First-principles data

GeSiO3 (R-3) by perturbation theory (r2SCAN) => electronic contribution to the dielectric constant as entered in AMSET 3.8
PbZr3O4F6 (Fm-3m) by DFT-r2SCAN => calculated Kane parameter E_p for the transition across the lowest direct bandgap 0.00 eV